Calculated properties

With r²SCAN, we obtain for Hf4AlAsN2 (space group P-6m2) a mean Bader basin volume (Hf) of 13.7 Å³, a mean Bader basin volume (Al) of 23.1 Å³, a mean Bader basin volume (As) of 21.3 Å³ and a mean Bader basin volume (N) of 12.3 Å³.

With r²SCAN, we obtain for HfRuAl (space group #63) a states at Fermi level with spin-orbit coupling of 0.52 per eV per atom and a cohesive energy with spin-orbit coupling of 5.93 eV/atom.

Calculations on CsCeBr4 (space group Cmcm) with r2SCAN+U yield a largest spin moment within a sphere of 1.00 μB.

Calculations on Heusler LiAg₂Sn with r²SCAN yield an electrons per atom (filled shells, Ag 4d) of 9.8, a band centre from the Fermi level (filled shells, Ag 4d) of -5.22 eV, an electrons per atom (filled shells, Sn 5s) of 1.6, a band centre from the Fermi level (filled shells, Sn 5s) of -7.74 eV, an electrons per atom (filled shells, Sn 5p) of 3.5 and a band centre from the Fermi level (filled shells, Sn 5p) of -2.97 eV.

With r²SCAN, we obtain for La₃Si₅ (space group #63) a wavelength (dip in reflectance) of 560 nm and a reflectance (dip in reflectance) of 45 %.

With r2SCAN+rVV10, we obtain for C₄H₈BNaO₄ (space group #15) an electrons per atom (filled shells, H 1s) of 0.7, a band centre from the valence band top (filled shells, H 1s) of -5.14 eV, an electrons per atom (filled shells, B 2p) of 1.1, a band centre from the valence band top (filled shells, B 2p) of -5.94 eV, an electrons per atom (filled shells, C 2p) of 2.7 and a band centre from the valence band top (filled shells, C 2p) of -5.33 eV.

With r²SCAN, we obtain for Sr₂PtAuIn₄ (space group #38) (remark: metallic, and in good metals electrons carry most of the heat) a bulk over shear modulus of 1.96, a longitudinal sound speed of 3.27 km/s, a transverse sound speed of 1.80 km/s, a mean sound speed of 2.01 km/s, a Debye temperature of 204 K and a minimum lattice thermal conductivity of 0.45 W/(m K).

With r²SCAN, we obtain for NbZnGaAl (space group #119) an interband ε2 (0.5 eV) of 8.6, an interband ε2 (0.75 eV) of 19, an interband ε2 (1 eV) of 26, an interband ε2 (1.25 eV) of 19, an interband ε2 (1.5 eV) of 9.6 and an interband ε2 (2 eV) of 18.

Calculations on YAg4Ga2 (space group Cmmm) with r²SCAN yield a field gradient Vzz (Y) of 3.86 ×10²¹ V/m², a field gradient's asymmetry (Y) of 0.20, a field gradient Vzz (Ga) of -1.35 ×10²¹ V/m², a field gradient's asymmetry (Ga) of 0.99, a quadrupole coupling size (Ga) of 5.59 MHz and a highest NQR line (Ga) of 3.22 MHz.

With r²SCAN, we obtain for Ba3Sr2Ag3 (space group Cmcm) a calculated band gap of 0.00 eV.

Calculations on ordered Ba₀.₂₅Ca₀.₇₅Al₂ (space group #156) with r²SCAN yield a unscreened plasma energy of free electrons of 4.18 eV, a least unscreened plasma energy over polarisations of 3.49 eV, a lowest plasmon of 12.36 eV, a plasmonic quality −ε1/ε2 at 633 nm of 0.28, a sunlight absorbed by an opaque piece of 33 % and a daylight through a 10 nm film of 24 %.

With r2SCAN shifted to the HSE06 gap, we obtain for MgZrN₂ (space group #62) a calculated onset above band gap of 0.53 eV, an onset of direct absorption at 10 per μm of 3.54 eV, a direct absorption at 589 nm of 0.00 per μm and an efficiency of an ideal solar cell 0.5 μm thick by direct absorption of 5.7 %.

With r²SCAN, we obtain for CaScNi2Ga (space group Imm2) a permittivity at 633 nm (ε1) of -3.9 and a permittivity at 633 nm (ε2) of 18.

With r2SCAN+rVV10, we obtain for CoIrTe₄ (space group #10) an interband ε2 (0.5 eV) of 37, an interband ε2 (0.75 eV) of 25, an interband ε2 (1 eV) of 24, an interband ε2 (1.25 eV) of 20, an interband ε2 (1.5 eV) of 18 and an interband ε2 (2 eV) of 18.

Calculations on Zr₂O (space group #58) with r²SCAN yield a states at the Fermi level of 0.39 per eV per atom.

Calculations on Rb₂HfSi₂O₇ (space group #11) with r2SCAN + SOC yield a valence spin splitting of 0.00 meV, a valence spin splitting coefficient α of 0.00 eV Å, a conduction spin splitting of 0.00 meV and a conduction spin splitting coefficient α of 0.00 eV Å.

With r2SCAN+rVV10, we obtain for MnTi4S8 (space group P-3m1) a magnetisation of 0.15 T and a spin polarisation at Fermi level of -62 %.

Calculations on TaWAl₂ (space group #6) with r²SCAN yield a unscreened plasma energy of free electrons of 4.70 eV, a least unscreened plasma energy over polarisations of 4.37 eV, a lowest plasmon of 19.12 eV, a sunlight absorbed by an opaque piece of 44 %, a daylight through a 10 nm film of 18 % and a width of hyperbolic range of 0.00 eV.

With r²SCAN, we obtain for Ca3Tl2Pb (space group Cmmm) a calculated band gap of 0.00 eV.

Calculations on TaCuAu4 (space group P4/mmm) with r²SCAN yield a mean Bader charge (Ta) of 1.23 e, a mean Bader charge (Cu) of 0.39 e and a mean Bader charge (Au) of -0.40 e.

With r²SCAN, we obtain for TiMn₂Pd₈ (space group #12) a plasma frequency of 2.42 eV, a rms Fermi velocity of 2.75 ×10⁵ m/s, a resistivity times mean free path of 27.2 ×10⁻¹⁶ Ω m², a lowest plasma frequency of 1.92 eV, a highest plasma frequency of 2.83 eV and a resistivity times mean free path along best axis of 21.6 ×10⁻¹⁶ Ω m².

Calculations on Hf₃Zr₃CoSb₂ (space group #189) with r²SCAN yield a shear modulus of 77.1 GPa, a Young's modulus of 193 GPa, a Poisson ratio of 0.25, a density of 9.84 g/cm³, a hydrostatic bulk modulus of 128 GPa and a universal anisotropy index of 0.14.

With r²SCAN, we obtain for CaNiCu (space group #8) a states at the Fermi level per eV per atom of its element (Ca 3d) of 0.28, a states at the Fermi level per eV per atom of its element (Ni 3d) of 0.71 and a states at the Fermi level per eV per atom of its element (Cu 3d) of 0.16.

Calculations on ScZrAl (space group #107) with r²SCAN yield a resistivity times mean free path along worst axis of 26.9 ×10⁻¹⁶ Ω m².